Calculated properties

Compound; Symmetry; System; Method; Remark; Result
wurtzite AlN; P63mc; B on Al's site next to Y on Al's site, in its lowest form at each charge; DD-r2SCAN; not checked against measurements; "defect relaxation volume in charge state +1 at E_F = E_VBM 8.4 Å³; ΔV_rel (q = +1, E_F = E_C) 15.5 Å³; slope of defect formation energy vs. (001) biaxial tensile strain, charge state +1, Fermi level at VBM -147 meV/%; strain sensitivity of the defect formation energy under [100] uniaxial tensile stress, signed minimum over orientations (q = +1, Fermi level at VBM) -97 meV/%; maximum strain derivative of the defect formation energy over orientations, uniaxial tension along [100], charge state +1, Fermi level at the VBM 36 meV/%"
zinc-blende indium phosphide; F-43m; Hᵢ-O(P) associate, charge +1, spin 1/2, about C3v symmetry, nucleus: In with 1 O at 2.39 Å, 3 P at 2.52 to 2.55 Å and 1 H at 2.70 Å, 2.7 Å from the atom with the most spin, mean of 3 alike; HSE06; this charge is never the stable one; "atomic spin population (Voronoi partitioning) 0.021 electrons; l = 0 projected spin population in the atom's PAW sphere 0.002 electrons; PAW-sphere p spin population of the atom 0.018 electrons"
TiO₂ in non-crystalline form; -; reaction Ti-O + H2S → Ti-SH + H-O of one molecule with one Ti-O bond, a single typical 1.94 Å bond between the attacked Ti (bound to 6 O) and the leaving O (bound to 3 Ti, angles to the bond 113° and 134°); r2SCAN+rVV10; "this method missed its lab check on reaction energies; a learned potential made the glass; other bonds change too; the search is unsure in glasses with a metal; the molecule splits at another bond first"; "Gibbs free energy of reaction at 25 °C with each gas at 1 bar 2.31 eV; Gibbs free energy of reaction at 400 °C with each gas at 1 bar 2.99 eV; Gibbs free energy of reaction at 900 °C with each gas at 1 bar 3.86 eV"
gaseous ZrCl2I2; -; -; ωB97X-D3(BJ); -; electric dipole moment 0.53 D